Simulation summary

Calculations on monoclinic Y2GeTe7 (space group Pm) with r2SCAN+D4 yield a density of 6.14 g/cc, an E_hull (compound itself excluded from the hull) of 79 meV atom⁻¹ and a DOS(E_F) of 0.26 per eV per atom.

With r2SCAN+U, we obtain for MnFeO3 (space group P-1) a density of 5.17 g/cc and an E_hull (compound itself excluded from the hull) of 20 meV atom⁻¹. In the lab, MnFeO3 (bixbyite, Ia-3) shows a density of 4.945 g/cm³.

Calculations on tetragonal Ir3Pt4Cu2 (space group I4/mmm) with r2SCAN+rVV10 yield a density of 19.62 g/cc, a cohesion energy of 6.23 eV per atom and a DOS(E_F) of 0.928 per eV per atom.

With DFT-PBE, we obtain for AcAuHg (space group P-6m2) a density of 12.40 g/cc, an E_hull (compound itself excluded from the hull) of -7 meV atom⁻¹, a cohesion energy of 2.98 eV per atom and a DOS(E_F) of 0.58 per eV per atom.